Relaxed structures from a DFT study of Zn on Al's site near the interface of amorphous Al2O3 on amorphous InGaZn4O7

They can include metastable forms and reference structures, such as a clean host or a free molecule. Learned potentials proposed many of the starting structures, and made any amorphous part.

A periodic cell (Al51Ga11In11O155Zn45, net moment 1 μB), relaxed in r2SCAN:
273
Lattice="11 0 0 0 11 0 0 0 25.5228" pbc="T T T"
Zn 3.26 4.337 0.061
O 8.659 7.717 0.219
Al 10.684 4.683 0.428
Zn 2.296 7.096 0.419
Ga 6.657 0.444 0.515
Zn 10.602 7.958 0.517
Zn 5.135 8.614 0.458
Zn 0.812 0.956 0.585
O 1.787 2.954 0.597
O 7.058 9.678 0.591
In 7.607 5.796 0.663
O 3.261 8.936 0.759
Zn 8.613 2.267 1.425
O 3.002 5.674 1.423
O 3.972 1.853 1.451
O 6.028 7.166 1.453
O 10.399 1.534 1.853
O 7.612 3.949 1.957
O 6.853 1.305 2.126
O 0.893 7.651 2.11
O 10.807 4.557 2.193
In 7.763 8.406 2.166
In 5.615 3.075 2.354
Zn 4.478 6.496 2.427
O 1.627 10.838 2.403
O 8.646 6.521 2.549
Zn 1.387 5.73 2.606
Zn 2.382 9.012 2.605
Ga 3.048 1.003 2.822
Zn 10.713 10.902 2.928
O 9.527 9.34 3.01
Zn 0.362 2.804 3.102
O 4.824 4.815 3.325
In 8.893 4.758 3.626
Zn 10.516 7.689 3.587
O 3.743 7.927 3.59
O 2.186 2.418 3.718
O 6.913 9.546 3.666
O 4.291 10.97 3.701
Zn 6.27 0.527 3.837
O 5.426 2.417 4.411
O 1.924 5.476 4.469
Zn 5.226 8.907 4.45
Ga 8.61 9.993 4.644
O 10.18 3.325 4.678
In 3.355 3.82 4.732
O 10.273 0.142 4.846
Zn 5.716 5.71 4.836
O 0.907 8.419 4.88
O 9.921 6.306 5.033
Zn 2.575 7.323 5.079
O 7.642 0.434 5.343
O 7.536 4.975 5.266
Zn 4.26 0.589 5.578
O 6.331 7.362 5.557
Zn 0.87 10.295 5.554
In 0.336 4.799 5.752
O 8.891 8.633 5.843
Zn 9.427 1.618 5.898
Ga 8.112 6.838 5.909
O 4.647 4.632 6.105
O 2.443 0.25 6.182
In 6.43 3.207 6.197
O 5.001 9.784 6.171
O 1.857 3.581 6.637
In 10.714 7.897 6.651
O 3.281 7.729 6.824
Zn 6.591 10.825 6.903
O 5.356 1.454 7.007
Zn 1.557 1.661 7.066
O 8.194 2.453 7.154
Zn 5.394 8.166 7.239
O 0.591 6.138 7.44
Zn 2.965 9.625 7.352
O 0.757 9.499 7.458
O 10.722 1.486 7.581
O 8.741 6.869 7.731
Zn 4.687 5.126 7.983
O 6.249 4.036 8.221
Zn 2.362 6.814 8.22
O 6.728 9.593 8.391
Zn 9.725 2.868 8.545
Ga 1.986 3.865 8.511
O 5.602 6.763 8.535
Zn 4.251 1.215 8.572
Zn 0.046 10.854 8.648
Zn 7.024 2.368 8.813
O 2.576 2.145 8.887
Zn 7.301 5.623 8.859
O 3.871 10.327 8.931
Zn 10.251 5.711 8.955
O 3.123 5.146 9.133
In 8.339 8.513 9.138
O 8.795 4.468 9.345
O 0.409 4.003 9.417
O 9.509 10.15 9.687
O 2.36 7.751 9.844
O 5.704 1.413 9.929
O 8.586 2.053 10.088
Zn 5.691 10.237 10.063
O 10.43 7.161 10.229
O 1.163 10.992 10.253
O 7.525 7.086 10.418
Zn 5.517 7.288 10.393
In 2.843 9.629 10.681
Ga 8.559 0.379 10.826
In 2.147 1.724 10.971
Ga 1.073 7.281 11.037
Ga 8.434 3.697 11.114
Zn 3.464 5.132 11.219
O 4.759 8.852 11.241
O 6.612 3.926 11.347
O 7.174 10.355 11.331
Ga 5.413 2.501 11.378
Zn 0.416 4.421 11.378
Zn 10.784 10.003 11.402
O 3.71 3.211 11.511
Zn 8.979 6.964 11.721
O 3.487 0.34 11.798
O 9.612 4.968 11.835
O 4.936 6.154 11.947
O 1.699 5.798 12.046
O 1.185 8.827 12.027
O 9.769 0.43 12.2
O 0.72 2.679 12.152
O 9.385 8.66 12.634
Zn 6.472 5.328 12.768
O 8.458 2.673 12.895
Zn 4.725 7.862 12.975
Zn 7.719 9.579 13.013
O 5.644 1.645 13.114
Ga 10.182 2.002 13.121
Al 4.123 0.571 13.398
O 7.999 6.252 13.613
Zn 10.997 8.608 13.674
Zn 9.678 5.328 13.79
O 3.004 7.573 13.875
Zn 4.302 3.3 14.05
Al 2.002 6.112 14.018
Ga 7.103 2.445 14.111
Zn 1.566 2.734 14.137
O 6.322 8.325 14.105
O 2.726 4.471 14.232
O 0.219 6.711 14.236
O 3.19 1.705 14.267
O 6.168 4.093 14.33
O 4.223 10.024 14.305
O 0.189 1.302 14.433
O 10.56 3.784 14.373
O 7.202 10.627 14.603
O 1.217 9.669 14.784
Al 2.841 8.981 14.913
Al 7.568 7.336 14.968
Al 5.761 9.774 15.248
Al 0.364 0.029 15.539
O 7.764 1.892 15.768
O 9.023 7.88 15.845
Al 8.111 0.188 15.97
O 4.354 5.735 16.014
O 1.835 6.062 15.985
O 9.715 10.468 15.969
Al 10.76 3.81 16.095
Al 2.956 4.471 16.147
Al 5.88 4.787 16.057
Al 0.201 6.753 16.068
O 4.581 3.273 16.177
O 1.494 3.276 16.258
O 6.88 6.366 16.254
O 5.323 0.182 16.549
O 10.09 5.459 16.57
O 3.175 8.554 16.573
O 6.287 8.886 16.695
O 0.961 0.513 17.042
O 7.359 4.151 16.971
Al 9.734 9.003 16.968
Al 4.836 1.8 17.121
O 0.343 8.253 17.064
O 9.834 2.877 17.194
Al 3.489 6.527 17.41
Al 1.626 2.002 17.524
Al 7.946 2.553 17.518
Al 8.485 5.419 17.478
O 7.72 10.963 17.713
Al 6.417 7.471 17.807
Al 1.936 8.79 17.828
O 3.014 4.789 17.922
O 3.287 1.535 17.959
Al 6.048 10.234 17.966
O 6.176 2.306 18.245
O 5.024 6.564 18.431
O 7.769 6.618 18.594
O 2.426 7.31 18.595
O 9.489 9.423 18.682
O 1.062 2.954 18.909
Al 10.178 3.097 19.032
O 9.131 4.575 19.021
O 2.208 10.121 18.951
O 8.809 1.871 19.054
O 6.023 8.816 19.095
Al 8.907 0.111 19.206
O 5.083 0.098 19.331
Al 3.341 0.412 19.34
Al 2.475 4.244 19.494
Al 5.71 3.046 19.771
O 3.92 3.135 19.976
O 1.067 5.403 19.987
O 6.458 4.637 20.052
Al 8.193 5.61 20.128
Al 5.207 5.891 20.056
Al 10.034 8.49 20.068
O 0.754 8.449 20.217
O 10.708 0.234 20.308
Al 2.024 7.012 20.293
O 3.54 5.654 20.543
O 9.402 6.947 20.471
Al 5.075 8.59 20.569
Al 1.25 10.173 20.555
O 7.75 10.827 20.555
Al 6.079 0.305 20.854
O 10.433 3.109 20.881
O 2.608 0.474 20.984
O 3.338 8.347 20.953
O 5.665 1.971 21.222
O 5.9 7.1 21.195
Al 0.513 4.43 21.315
Al 10.616 1.498 21.576
O 9.488 9.144 21.642
O 2.203 3.796 21.706
O 5.354 9.922 21.682
Al 3.93 2.738 21.757
O 8.375 5.5 22.007
O 1.85 6.646 22.127
Al 9.085 7.259 22.195
Al 8.437 10.478 22.216
Al 3.285 5.385 22.407
O 9.155 1.15 22.486
O 4.686 4.186 22.537
O 1.05 10.003 22.465
Al 3.01 8.097 22.714
Al 2.261 0.433 22.827
O 0.854 1.577 22.817
O 10.798 4.789 22.94
O 6.871 0.21 23.025
O 4.227 6.835 23.121
Al 6.008 7.076 23.118
O 7.696 7.738 23.127
O 3.547 1.723 23.217
Al 8.931 4.518 23.314
O 10.492 7.491 23.29
O 7.49 3.33 23.375
Al 10.679 9.298 23.439
O 3.428 9.832 23.435
Zn 1.4 3.267 23.54
Al 5.261 10.266 23.454
Al 7.852 1.616 23.564
Al 0.873 6.353 23.658
Al 5.87 4.067 23.83
O 9.01 9.902 23.898
O 2.344 5.013 23.992
O 2.004 7.888 24.217
O 5.849 8.703 24.159
O 6.401 5.677 24.323
Al 7.792 8.805 24.591
Al 2.249 9.618 24.931
O 5.137 0.317 24.977
O 2.308 0.459 24.996
Al 3.885 1.593 25.114
O 4.888 3.261 25.111
O 9.135 4.672 25.094
O 0.403 9.59 25.148
O 7.998 1.458 25.282
O 0.516 3.202 25.334
O 0.421 6.17 25.43

A periodic cell (Al51Ga11In11O155Zn45, net moment 1 μB), relaxed in r2SCAN:
273
Lattice="11 0 0 0 11 0 0 0 25.5228" pbc="T T T"
Zn 0.571 1.26 0.181
Zn 2.664 4.155 0.201
Al 10.567 4.609 0.319
O 8.641 7.689 0.279
Zn 10.646 7.931 0.411
Zn 5.178 8.814 0.396
Ga 6.749 0.45 0.503
O 5.854 4.269 0.576
O 7.084 9.685 0.593
O 3.3 8.971 0.738
In 7.414 5.669 0.894
O 2.97 5.74 1.286
O 5.93 7.277 1.379
Zn 8.645 2.231 1.486
O 3.947 1.838 1.692
O 10.486 1.531 1.824
O 6.849 1.292 2.116
O 10.769 4.558 2.156
O 0.755 7.766 2.154
In 7.758 8.41 2.15
O 7.874 3.764 2.326
Zn 1.287 5.897 2.285
Zn 4.451 6.483 2.334
In 5.722 3.171 2.351
Zn 2.407 8.852 2.483
O 8.268 6.471 2.711
Zn 10.707 10.869 2.771
Ga 3.048 0.955 3.026
O 9.527 9.345 3.034
O 1.687 10.655 3.012
Zn 0.341 2.86 3.117
O 4.853 4.905 3.382
O 3.796 7.914 3.6
In 8.969 4.801 3.733
Zn 10.586 7.783 3.686
O 6.958 9.592 3.687
Zn 6.318 0.59 3.847
O 2.162 2.446 3.79
O 4.383 10.986 3.856
O 1.924 5.543 4.35
O 5.506 2.471 4.415
Zn 5.248 8.958 4.413
In 3.369 3.927 4.647
Ga 8.661 10.03 4.636
O 10.312 0.187 4.792
O 10.268 3.377 4.773
Zn 5.764 5.78 4.852
O 9.946 6.38 5.026
O 0.973 8.444 4.997
Zn 2.635 7.33 5.064
Zn 1.12 10.401 5.051
O 7.702 0.469 5.379
O 7.577 5.039 5.389
O 6.354 7.414 5.625
Zn 4.309 0.577 5.702
In 0.422 4.912 5.714
Zn 9.464 1.612 5.902
Ga 8.141 6.895 5.943
O 8.925 8.696 5.888
O 4.647 4.651 6.103
O 2.446 0.253 6.192
In 6.45 3.261 6.172
O 5.089 9.792 6.188
O 1.854 3.626 6.635
In 10.76 8.041 6.704
O 3.328 7.764 6.85
Zn 6.666 10.823 6.914
Zn 1.523 1.698 6.971
O 5.413 1.468 7.066
O 8.197 2.473 7.153
Zn 5.372 8.212 7.268
O 0.604 6.212 7.424
Zn 2.796 9.629 7.427
O 10.717 1.518 7.579
O 0.832 9.448 7.702
O 8.757 6.911 7.769
Zn 4.681 5.126 7.968
O 6.263 4.061 8.226
Zn 2.366 6.837 8.231
O 6.707 9.563 8.406
Zn 9.721 2.903 8.54
Ga 1.987 3.859 8.502
O 5.608 6.765 8.524
Zn 4.232 1.21 8.589
Zn 0.063 10.912 8.659
Zn 7.001 2.356 8.781
O 2.555 2.133 8.868
Zn 7.307 5.643 8.86
Zn 10.255 5.754 8.927
O 3.867 10.314 8.93
O 3.125 5.146 9.114
In 8.357 8.528 9.188
O 8.797 4.5 9.337
O 0.398 4.038 9.385
O 9.498 10.194 9.667
O 5.704 1.414 9.932
O 2.413 7.714 9.893
O 8.562 2.071 10.064
Zn 5.674 10.243 10.076
O 10.423 7.179 10.236
O 1.163 0.017 10.285
O 7.514 7.081 10.423
Zn 5.501 7.285 10.393
In 2.831 9.629 10.694
Ga 8.547 0.405 10.818
In 2.16 1.734 10.983
Ga 1.068 7.287 11.043
Ga 8.417 3.703 11.106
Zn 3.45 5.138 11.22
O 4.768 8.856 11.243
O 6.597 3.941 11.332
O 7.185 10.334 11.302
Ga 5.411 2.506 11.384
Zn 0.399 4.421 11.354
Zn 10.774 10.029 11.41
O 3.706 3.215 11.463
Zn 8.972 6.962 11.74
O 3.514 0.337 11.79
O 9.599 4.965 11.826
O 4.933 6.16 11.935
O 1.683 5.787 12.026
O 1.176 8.842 12.018
O 0.716 2.692 12.14
O 9.748 0.454 12.19
O 9.386 8.683 12.611
Zn 6.463 5.328 12.773
O 8.445 2.675 12.869
Zn 4.732 7.858 12.989
Zn 7.722 9.591 13.017
O 5.651 1.645 13.109
Ga 10.18 2.022 13.129
Al 4.138 0.553 13.399
O 7.998 6.26 13.602
Zn 10.992 8.621 13.674
Zn 9.657 5.296 13.786
O 2.988 7.555 13.839
Al 1.975 6.092 13.996
Ga 7.113 2.447 14.114
Zn 1.576 2.71 14.138
Zn 4.318 3.286 14.095
O 6.334 8.327 14.106
O 2.738 4.458 14.193
O 0.178 6.706 14.169
O 3.202 1.689 14.257
O 6.186 4.099 14.33
O 4.231 10.001 14.309
O 0.213 1.253 14.383
O 10.523 3.739 14.369
O 7.209 10.637 14.598
O 1.229 9.647 14.804
Al 2.849 8.941 14.911
Al 7.574 7.33 14.979
Al 5.777 9.774 15.262
Al 0.361 0.016 15.541
O 7.795 1.896 15.754
O 9.063 7.846 15.831
O 1.759 6.015 15.907
Al 8.125 0.186 15.974
O 4.346 5.734 16.001
Al 0.135 6.751 16.006
O 9.715 10.432 15.966
Al 10.758 3.801 16.094
Al 2.926 4.503 16.124
Al 5.89 4.79 16.069
O 1.496 3.278 16.221
O 4.602 3.273 16.163
O 6.856 6.377 16.252
O 5.338 0.172 16.541
O 10.075 5.437 16.547
O 3.192 8.454 16.553
O 6.361 8.897 16.701
O 0.911 0.568 17.033
O 7.384 4.158 16.981
O 0.333 8.214 17.039
Al 9.727 8.979 16.999
Al 4.849 1.799 17.111
O 9.848 2.877 17.212
Al 3.566 6.515 17.441
Al 1.631 2.026 17.506
Al 7.966 2.542 17.524
Al 8.528 5.393 17.522
O 7.741 0.002 17.719
Al 6.46 7.474 17.826
Al 1.923 8.68 17.791
O 3.288 1.536 17.915
O 3.028 4.787 17.903
Al 6.081 10.248 17.979
O 6.183 2.329 18.211
O 5.076 6.541 18.445
O 7.83 6.629 18.596
O 2.46 7.255 18.602
O 9.449 9.39 18.71
O 2.181 10.06 18.813
O 1.094 2.982 18.881
O 8.806 1.895 19.075
Al 10.211 3.084 19.068
O 9.175 4.579 19.057
O 6.01 8.819 19.093
Al 3.313 0.345 19.233
O 5.073 0.117 19.299
Al 8.935 0.128 19.252
Al 2.493 4.234 19.483
Al 5.738 3.102 19.726
O 3.955 3.181 20.003
O 1.111 5.381 20.009
O 6.479 4.696 20.056
Al 5.211 5.931 20.105
O 0.694 8.403 20.108
Al 9.956 8.47 20.145
Al 8.197 5.56 20.174
O 10.668 0.277 20.265
Al 2.02 7.009 20.303
Al 1.176 10.139 20.414
O 3.556 5.675 20.588
O 9.313 6.941 20.61
Al 5.045 8.66 20.577
O 7.73 10.829 20.558
O 2.458 0.432 20.778
Al 6.074 0.373 20.844
O 10.531 3.088 20.893
O 3.314 8.396 20.932
O 5.812 2.069 21.145
O 5.836 7.166 21.241
Al 0.552 4.443 21.364
Al 10.625 1.493 21.618
O 9.572 9.3 21.66
O 5.288 10.013 21.653
Al 4.087 2.743 21.805
O 2.241 3.782 21.826
O 8.402 5.294 22.067
O 1.864 6.728 22.127
Al 8.398 10.527 22.241
O 1.112 9.891 22.331
Al 3.251 5.386 22.438
Al 9.123 6.971 22.355
O 9.124 1.221 22.511
Al 2.345 0.343 22.577
O 4.632 4.218 22.686
Al 2.857 8.22 22.685
O 3.842 1.295 22.838
O 0.908 1.465 22.88
O 6.825 0.284 23.018
O 0.035 4.893 22.964
Al 5.979 7.178 23.107
O 7.742 7.651 23.158
O 4.171 6.973 23.273
O 10.495 7.516 23.317
Al 10.63 9.323 23.321
Al 5.145 10.495 23.401
Zn 1.262 3.307 23.538
O 3.338 9.883 23.49
Al 7.794 1.659 23.602
O 6.983 3.197 23.642
Al 7.905 4.701 23.621
Al 0.867 6.363 23.713
O 8.953 9.911 23.89
O 2.403 5.24 24.08
O 6.429 5.655 24.075
O 5.886 8.839 24.067
Al 5.431 4.016 24.317
O 1.937 7.937 24.26
Al 7.801 8.772 24.597
O 3.973 3.036 24.893
Al 2.171 9.632 24.999
O 5.141 0.333 25.095
O 8.914 4.645 25.129
O 0.339 9.691 25.06
Zn 3.214 6.804 25.175
O 2.281 0.488 25.327
O 8.147 1.409 25.303
O 0.749 3.268 25.447
Al 3.794 1.413 25.48
O 0.312 6.123 25.462

A periodic cell (Al51Ga11In11O155Zn45, charge +1), relaxed in HSE06:
273
Lattice="11 0 0 0 11 0 0 0 25.5228" pbc="T T T"
Zn 3.255 4.323 0.055
O 8.671 7.729 0.219
Al 10.694 4.71 0.406
Zn 2.336 7.084 0.352
Zn 5.153 8.621 0.427
Ga 6.681 0.443 0.49
Zn 10.626 7.979 0.49
Zn 0.819 0.947 0.569
O 1.755 2.976 0.607
In 7.622 5.815 0.648
O 7.067 9.678 0.572
O 3.27 8.926 0.731
Zn 8.625 2.265 1.395
O 3.007 5.686 1.403
O 6.033 7.172 1.437
O 4.006 1.874 1.454
O 10.413 1.546 1.851
O 7.636 3.95 1.955
O 6.87 1.299 2.103
O 0.885 7.67 2.122
In 7.773 8.414 2.134
O 10.807 4.59 2.171
In 5.661 3.067 2.346
Zn 4.481 6.503 2.403
O 1.646 10.857 2.42
O 8.598 6.518 2.537
Zn 1.391 5.767 2.574
Zn 2.397 9.015 2.556
Ga 3.064 1.031 2.811
Zn 10.719 10.913 2.921
O 9.526 9.352 2.985
Zn 0.379 2.84 3.065
O 4.831 4.806 3.284
In 8.911 4.785 3.614
Zn 10.523 7.727 3.603
O 3.749 7.931 3.581
O 6.919 9.545 3.627
O 4.289 0.03 3.728
O 2.211 2.454 3.704
Zn 6.263 0.548 3.841
O 5.543 2.456 4.375
O 1.935 5.484 4.447
Zn 5.28 8.851 4.444
O 10.204 3.37 4.641
Ga 8.593 9.981 4.61
In 3.359 3.853 4.685
O 10.254 0.137 4.832
Zn 5.743 5.648 4.818
O 0.884 8.405 4.921
O 9.936 6.288 5.009
Zn 2.574 7.36 5.073
O 7.643 0.402 5.345
O 7.564 4.971 5.256
O 6.31 7.319 5.537
Zn 4.188 0.458 5.628
Zn 0.809 10.271 5.586
In 0.353 4.812 5.717
O 8.891 8.591 5.76
Zn 9.391 1.556 5.936
Ga 8.091 6.826 5.889
O 4.63 4.601 6.076
O 5.048 9.74 6.141
O 2.376 0.2 6.238
In 6.414 3.165 6.199
O 1.81 3.582 6.637
In 10.666 7.857 6.657
O 3.233 7.742 6.842
Zn 6.569 10.817 6.903
O 5.299 1.43 6.971
Zn 1.536 1.665 7.08
O 8.163 2.428 7.157
Zn 5.338 8.158 7.244
O 0.552 6.11 7.42
O 0.662 9.463 7.482
Zn 2.801 9.582 7.469
O 10.696 1.466 7.586
O 8.737 6.91 7.707
Zn 4.678 5.119 7.965
O 6.24 4.037 8.181
Zn 2.323 6.786 8.227
O 6.714 9.607 8.409
Ga 1.961 3.854 8.513
O 5.594 6.754 8.528
Zn 4.234 1.198 8.574
Zn 9.709 2.845 8.571
Zn 0.009 10.845 8.68
Zn 7.012 2.401 8.845
O 2.549 2.137 8.878
Zn 7.291 5.621 8.856
O 3.832 10.316 8.937
Zn 10.238 5.696 8.987
O 3.105 5.136 9.096
In 8.3 8.522 9.145
O 8.771 4.457 9.344
O 0.388 3.997 9.418
O 9.473 10.136 9.698
O 2.318 7.778 9.82
O 5.685 1.419 9.925
O 8.568 2.049 10.102
Zn 5.677 10.243 10.089
O 10.436 7.139 10.247
O 1.157 10.981 10.258
O 7.526 7.087 10.404
Zn 5.511 7.273 10.398
In 2.834 9.622 10.707
Ga 8.547 0.376 10.844
In 2.138 1.705 10.975
Ga 1.076 7.278 11.046
Ga 8.422 3.688 11.136
O 4.744 8.839 11.234
Zn 3.46 5.11 11.258
Ga 5.393 2.486 11.392
O 6.601 3.905 11.357
Zn 0.407 4.41 11.4
Zn 10.768 9.985 11.415
O 7.162 10.368 11.354
O 3.69 3.19 11.455
Zn 8.972 6.966 11.727
O 3.482 0.334 11.806
O 9.598 4.955 11.841
O 4.939 6.149 11.95
O 1.7 5.792 12.038
O 1.187 8.822 12.031
O 0.718 2.663 12.146
O 9.773 0.435 12.189
O 9.395 8.665 12.635
Zn 6.463 5.309 12.793
O 8.46 2.662 12.908
Zn 4.725 7.861 12.986
Zn 7.726 9.582 13.03
O 5.633 1.648 13.123
Ga 10.186 1.991 13.127
Al 4.116 0.566 13.406
O 7.996 6.256 13.618
Zn 0.006 8.599 13.692
Zn 9.677 5.324 13.804
O 3.002 7.575 13.885
Al 2.008 6.112 14.049
Ga 7.106 2.435 14.126
Zn 4.308 3.277 14.129
O 6.328 8.33 14.111
Zn 1.56 2.734 14.154
O 2.734 4.472 14.241
O 0.225 6.705 14.245
O 3.182 1.701 14.261
O 4.225 10.023 14.318
O 0.186 1.294 14.438
O 10.569 3.781 14.38
O 6.172 4.08 14.352
O 7.206 10.633 14.617
O 1.22 9.672 14.801
Al 2.84 8.98 14.929
Al 7.566 7.337 14.98
Al 5.767 9.777 15.258
Al 0.367 0.033 15.556
O 7.768 1.889 15.781
O 9.025 7.881 15.849
Al 8.111 0.185 15.987
O 4.354 5.727 16.027
O 1.832 6.058 15.99
O 9.717 10.468 15.98
Al 10.766 3.814 16.102
Al 5.884 4.785 16.077
Al 0.2 6.752 16.076
O 4.589 3.267 16.205
Al 2.951 4.481 16.163
O 1.498 3.283 16.268
O 6.873 6.365 16.258
O 5.333 0.183 16.561
O 10.09 5.46 16.57
O 3.174 8.542 16.583
O 6.296 8.885 16.698
O 0.963 0.532 17.05
O 7.365 4.153 16.981
Al 9.737 9.001 16.973
O 0.343 8.248 17.069
Al 4.849 1.795 17.151
O 9.837 2.894 17.203
Al 3.501 6.528 17.423
Al 1.634 2.013 17.537
Al 7.956 2.557 17.526
Al 8.498 5.408 17.492
O 7.726 10.959 17.724
Al 6.425 7.469 17.809
Al 1.936 8.779 17.833
O 3.018 4.796 17.932
O 3.293 1.537 17.973
Al 6.059 10.229 17.968
O 6.189 2.311 18.262
O 5.031 6.569 18.44
O 7.777 6.613 18.592
O 2.43 7.306 18.601
O 9.5 9.427 18.686
O 1.069 2.965 18.916
O 2.209 10.116 18.948
O 8.827 1.868 19.05
Al 10.186 3.1 19.036
O 9.139 4.577 19.034
O 6.034 8.815 19.095
Al 8.916 0.111 19.205
O 5.088 0.094 19.325
Al 3.346 0.399 19.334
Al 2.483 4.252 19.502
Al 5.718 3.058 19.78
O 3.931 3.152 19.985
O 1.079 5.407 19.995
O 6.464 4.648 20.062
Al 8.198 5.618 20.127
Al 5.214 5.899 20.063
Al 10.044 8.5 20.071
O 0.763 8.45 20.22
O 10.717 0.23 20.312
Al 2.035 7.012 20.295
O 9.394 6.967 20.471
Al 1.256 10.173 20.549
O 3.549 5.662 20.551
Al 5.088 8.595 20.566
O 7.761 10.834 20.556
Al 6.087 0.311 20.839
O 10.446 3.107 20.885
O 3.353 8.35 20.949
O 2.613 0.473 20.973
O 5.67 1.974 21.221
O 5.906 7.107 21.202
Al 0.523 4.429 21.311
Al 10.632 1.494 21.573
O 2.212 3.804 21.714
O 9.504 9.152 21.65
O 5.367 9.933 21.674
Al 3.943 2.749 21.758
O 8.392 5.507 22.003
O 1.862 6.65 22.123
Al 9.092 7.265 22.191
Al 8.449 10.489 22.212
Al 3.29 5.392 22.407
O 9.169 1.155 22.484
O 4.693 4.194 22.545
O 1.067 10.009 22.461
Al 3.024 8.104 22.7
Al 2.277 0.44 22.802
O 0.866 1.576 22.817
O 10.807 4.79 22.941
O 6.885 0.217 23.023
O 4.234 6.842 23.13
Al 6.015 7.082 23.112
O 7.708 7.729 23.133
O 3.557 1.727 23.214
Al 8.938 4.529 23.31
O 10.499 7.497 23.285
O 7.503 3.341 23.38
Al 10.689 9.305 23.415
O 3.442 9.845 23.425
Al 5.276 10.276 23.438
Al 7.862 1.625 23.546
Zn 1.393 3.276 23.528
Al 0.877 6.36 23.639
Al 5.88 4.075 23.83
O 9.022 9.905 23.892
O 2.348 5.027 23.994
O 5.864 8.713 24.138
O 2.004 7.911 24.19
O 6.41 5.68 24.335
Al 7.806 8.808 24.577
Al 2.261 9.632 24.904
O 5.157 0.321 24.97
O 2.339 0.47 25.014
Al 3.91 1.592 25.106
O 4.9 3.269 25.114
O 9.141 4.695 25.091
O 0.418 9.616 25.135
O 8.013 1.462 25.263
O 0.534 3.226 25.344
O 0.437 6.193 25.419
